Computed values

* Zn2Sb (space group P4/nmm): PET-OMat-S (machine-learned potential) ΔHf 0.12 eV/atom
* Ta2NbN3 (space group P-6): SevenNet-l3i5 (machine-learned potential) ΔHf -1.16 eV/atom
* Ni3Cu (space group I4/mmm): BLYP (remark: doubtful: it includes the strain energy of another functional's geometry) ΔHf 0.04 eV/atom
* HfNb2CN2 (space group P3m1): LDA (remark: doubtful: it includes the strain energy of another functional's geometry) ΔHf -1.36 eV/atom
* TiZn2 (space group Fd-3m), started as R32: PET-OMat-S (machine-learned potential) ΔHf -0.20 eV/atom
* FeNi5 (space group P-3m1): SevenNet-l3i5 (machine-learned potential) ΔHf 0.02 eV/atom
* TiTaAl2 (space group Cmmm): WC (remark: doubtful: it includes the strain energy of another functional's geometry) ΔHf -0.33 eV/atom
* K5AgSe3 (space group P-62m): LDA ΔHf -0.86 eV/atom